DFT results

r²SCAN run on Sb1 Si1 Ta1 (P4/nmm) finished: enthalpy of formation = -0.3 eV atom⁻¹
HSE06 run on B2 F8 Na1 Rb1 (P3̄) finished: calculated smallest valence-to-conduction band separation at the same k-point = 10.26 eV
r2SCAN+U run on As1 Co1 O4 (P2/c) finished: enthalpy of formation = -1.3 eV atom⁻¹
r2SCAN+D4 run on B2H6 (C2/m) finished: enthalpy of formation = 0.0 eV atom⁻¹
r²SCAN run on BrF5 (Pnma) finished: density = 3.17 g/cm^3, signed distance to the hull of all other phases (positive above) = -116 meV atom⁻¹, energy of cohesion = 1.95 eV atom⁻¹ [experimental value: BrF5 (solid): density = 3.09 g/cm³ (212 K, solid at melting point)]
PBE run on Ir2 Pt2 Sc1 Ta3 (Pmmm) finished: total magnetic moment per atom = 0.0 μB per atom
r2SCAN+rVV10 fit to orders, Monte Carlo run on cubic thallium manganese chloride, transition: Néel finished: T_N (fit to magnetic configurations) = 206 K [experimental value: TlMnCl3 (phase not stated): Néel temperature = 118 K (weakly ferromagnetic at 108 K)]
r²SCAN run on As2 Na1 O6 Rb2 Sc1 (P3̄m1) finished: total magnetic moment per atom = 0.0 μB per atom
r²SCAN run on In2 O6 Rb1 Sb1 (C2/m) finished: bulk modulus B = 53 GPa
PBE run on Pt2ZrIn (Fm-3m) finished: average volume per atom = 18 Å³/atom
PBE run on Ag1 In2 Mg2 Pt1 (F222) finished: average volume per atom = 21 Å³/atom
r²SCAN run on CrB-type niobium monoboride finished: bulk modulus B = 273 GPa